Calculated properties

monoclinic C₃BrN (P2₁/m) | HSE06+D3 (remark: without LO-TO splitting) | highest-frequency Γ mode without LO–TO splitting: 2390 1/cm
Al3Ge (Pm-3m) | PBEsol+D3(BJ) (remark: without LO-TO splitting) | highest-frequency Γ mode without LO–TO splitting: 309 1/cm
tetragonal CoNi₂Ga intermetallic (P4/mmm), -3% strain along [001], no Poisson relaxation | MACE-MPA-0 (machine-learned potential) (remark: without LO-TO splitting) | highest-frequency Γ mode without LO–TO splitting: 267 1/cm
hexagonal Cu₃Ag₃Al₂ intermetallic (P6̄2m) | PET-OMAD-S (machine-learned potential) (remark: without LO-TO splitting) | highest-frequency Γ mode without LO–TO splitting: 306 1/cm
orthorhombic zirconium molybdenum sulfide (ZrMoS₄) (Pmmn), +2.4% strain applied along the [100] axis | rVV10 (remark: without LO-TO splitting) | highest-frequency Γ mode without LO–TO splitting: 365 1/cm
AlB2-type zirconium boride (P6/mmm), -1% biaxial strain parallel to (101̄0) | PBEsol (remark: without LO-TO splitting) | highest-frequency Γ mode without LO–TO splitting: 815 1/cm
paramontroseite vanadium(IV) oxide, -2.4% biaxial strain parallel to (010) | SevenNet-0 (machine-learned potential) (remark: doubtful: it relaxed to a cell whose proportions differ from the given one's by over 8%; without LO-TO splitting) | highest-frequency Γ mode without LO–TO splitting: 742 1/cm [expt.: unstrained VO2 (low-temperature phase, P21/c): highest zone-centre phonon = 710 cm⁻¹ (infrared-active, E perpendicular to a_m, infrared spectroscopy)]
RbCu3SSe (P3m1), on the lattice of CsCu3SSe | PBEsol (remark: without LO-TO splitting) | highest-frequency Γ mode without LO–TO splitting: 405 1/cm
tetragonal Mg₄RhAu intermetallic (P4/mmm) | WC (remark: without LO-TO splitting) | highest-frequency Γ mode without LO–TO splitting: 353 1/cm
trigonal Zr₂Ru intermetallic (P3̄m1) | HSE12 (remark: without LO-TO splitting) | highest-frequency Γ mode without LO–TO splitting: 225 1/cm
orthorhombic lanthanum nickel silicide (LaNi₂Si) (Pmmn) | PET-OMat-S (machine-learned potential) (remark: without LO-TO splitting) | highest-frequency Γ mode without LO–TO splitting: 373 1/cm
rhombohedral Pd₅In intermetallic (R32) | PBEsol (remark: without LO-TO splitting) | highest-frequency Γ mode without LO–TO splitting: 211 1/cm
RbAlPH (P63mc), +3% biaxial strain in the (0001) plane | HSE06 (remark: without LO-TO splitting) | highest-frequency Γ mode without LO–TO splitting: 1699 1/cm
tetragonal Mg₂ScZn intermetallic (P4mm) | PET-OMat-S (machine-learned potential) (remark: without LO-TO splitting) | highest-frequency Γ mode without LO–TO splitting: 236 1/cm
orthorhombic magnesium dioxide (MgO₂) (Immm) | r2SCAN (remark: without LO-TO splitting) | highest-frequency Γ mode without LO–TO splitting: 951 1/cm
Sc4HfTiIn6 (I4/mmm) | r2SCAN (remark: without LO-TO splitting) | highest-frequency Γ mode without LO–TO splitting: 248 1/cm